Calculated properties

When CsYTe2 (P63/mmc) is calculated with the study of doping limits (r2SCAN+rVV10, against HSE06's band edges), the p-type pinning level E_pin − E_VBM is -0.62 eV and the upper limit of the Fermi level under n-type doping, measured down from the CBM is -1.07 eV. When monoclinic strontium orthosilicate(001) surface is calculated with r²SCAN, the IP is 4.5 eV.